Computed values

Compound  Space group  Case  Theory  Result  lab value
RhMnLaSi2  I-4m2  (0 0 1) slab  r²SCAN  work function Φ 1.96 eV  -
Ag2Au3  P4/m  -  r2SCAN, Reuss's bound at 300 K  r2SCAN-calculated K_Reuss at 300 K 120.3 GPa  -
Pd3S  Cmcm  -  r²SCAN  density ρ 9.24 g cm⁻³; energy relative to competing phases -5 meV atom⁻¹; cohesive energy 4.08 eV/atom; Fermi-level density of states 0.25 per eV per atom  Pd3S (Ama2): density = 9.57 g/cm³ (single crystal, calculated from measured cell, X-ray)
TiMn  Pm-3m  -  PBEsol+DMFT at 600 K with a fixed double counting  relative DMFT spectral weight of the magnetic ions at the poorer gap edge (taken as 0 for no gap or a gap set by a wide band) 0.00 %  -
MnFeGa2  Pmmm  (110) surface  r²SCAN  E_surf 1.19 J m-2  -
chalcopyrite cadmium tin diphosphide  I-42d  -  HSE06  calculated minimum direct band gap 1.14 eV  band gap = 1.14 eV
CdCr2Te4  Fd-3m  -  HSE06  calculated minimum direct band gap 0.82 eV  -
RuLuGe2  Pbam  -  r²SCAN  formation enthalpy -0.68 eV/atom  -